r2SCAN predicts that substitutional F on the O site in lanthanum bismuth oxide La₃BiO in R3̄m (1 in 7) has an a-axis length of 7.186 Å, a unit-cell edge length c of 8.791 Å, a ⟨dNN⟩ (dopant site, 6-fold coordination) of 2.605 Å and a relative change in volume per atom of 0.489 %.
vdW-DF-cx gives B1 Ge1 Na1 O4 in I4̄ a conduction-band effective mass of 0.52 m₀.
r2SCAN predicts that F2 Ra2 Te1 in I4/mmm has a conduction-band effective mass of 0.65 m₀.
OFR2 gives ZrNbMn₂ intermetallic in P4/mmm (remark: doubtful: it includes the strain energy of another functional's geometry) a ΔHf of -0.11 eV/atom.
r2SCAN gives the neutral C vacancy (site 1 of 3) in C1 Ge2 Si1 in Pm (24-atom cell) a density of states N(E) averaged over approximately EF ± 0.4 eV of 0.143 states/eV per atom.
HISS gives a (112̄0) slab of gadolinium copper oxide GdCuO₂ in R3̄m (3.6 Å film) a net magnetization of 1.75 μB/atom.
HSE06 gives Ti₂Ta₅ intermetallic in I4/mmm a density of states N(E) averaged over approximately EF ± 0.4 eV of 1.244 states/eV per atom.
PBEsol predicts that substitutional Te on the Sb site in gallium aluminum antimonide GaAlSb₂ in C222 (16.7% Te) has a density of states N(E) averaged over approximately EF ± 0.4 eV of 0.382 states/eV per atom.
HSE06 predicts that the (010) surface of Ga3Al2P4Sb in Imm2 (7.9 Å film) has a conduction band minimum below the vacuum level of 3.99 eV.
HSE06 predicts that Al1 Ga1 Mg1 Se2 Te2 in C2 has a bulk modulus of 34 GPa.
GAM predicts that neutral antisite As on the P sublattice (site 3 of 4) in As2 Ga5 In1 P4 in Cm (36-atom cell, from the pure elements) (remark: doubtful: it includes the strain energy of another functional's geometry) has an E_f of 0.27 eV.
MACE-MPA-0 (machine-learned potential) predicts that Ag2 Ba2 Cu2 S3 Se1 in Cm has a ΔHf of -0.88 eV/atom.